First-principles data

* 6H SiC(0001)B on P63/mmc MoS2(0001): r2SCAN+rVV10 ideal work of separation 0.626 J/m^2, shortest interatomic distance across the interface 2.27 Å, dipole-induced potential shift at the interface 0.336 eV
* R3m MoS2(0001) on C2/m In2Si2O7(110): r2SCAN+rVV10 with HSE06 band edges valence-band edge of MoS$_2$ above that of In$_2$Si$_2$O$_7$ 2.82 eV, conduction-band edge of MoS$_2$ above that of In$_2$Si$_2$O$_7$ -0.550 eV
* cubic ZnS(110) on cubic Gd$_2$O$_3$(110): r2SCAN+rVV10 with HSE06 band edges (remark: 4f levels left out) valence-band edge of ZnS above that of Gd$_2$O$_3$ 1.58 eV, conduction-band edge of ZnS above that of Gd$_2$O$_3$ -0.412 eV
* fcc Au(111)/hexagonal Na$_3$As(0001): r2SCAN+rVV10 shortest interatomic distance across the interface 2.91 Å, dipole-induced potential shift at the interface 2.77 eV
* InMg$_2$SbO$_6$ (space group R3): DFT-HSE06 calculated band gap E$_g$ 4.07 eV
* hexagonal LaGa$_2$(10-11)/fcc Cu(110), fit 2: r2SCAN+rVV10 ideal work of separation 2.37 J/m^2, shortest interatomic distance across the interface 2.33 Å, work function difference (LaGa$_2$ minus Cu) -0.882 eV
* AlSb/Hg$_{0.0625}$Zn$_{0.8125}$Mg$_{0.125}$Te interface (substrate: AlSb(110)): HSE06+SOC (remark: this method failed a lab check: barrier for electrons) conduction-band edge of Hg$_{0.0625}$Zn$_{0.8125}$Mg$_{0.125}$Te above that of AlSb -0.191 eV
* B in Ag at 750 K: DFT-r2SCAN GB segregation free energy -0.284 eV, E$_{seg}$ at the most stable site -0.742 eV, solute misfit volume 11.0 Å³
* bcc Ta(110) contact on hexagonal WS$_2$(0001): r2SCAN+rVV10 with HSE06 band edges (remark: this method failed a lab check: a barrier's change between two metals on one substrate) electron injection barrier 0.702 eV, hole injection barrier 0.802 eV
* orthorhombic BiTi$_8$O$_7$(010)/monoclinic SrNb$_2$O$_6$(011): r2SCAN+rVV10 shortest interatomic distance across the interface 1.98 Å, dipole-induced potential shift at the interface 1.64 eV
* body-centered tetragonal In(110)/hexagonal Tc(0001): r2SCAN+rVV10 ideal work of separation 2.64 J/m^2, shortest interatomic distance across the interface 2.78 Å, work function difference (In minus Tc) -0.659 eV
* copper containing dissolved nitrogen at 400 kelvin: DFT-r2SCAN GB segregation free energy -0.633 eV, E$_{seg}$ at the most stable site -0.872 eV, solute misfit volume 9.88 Å³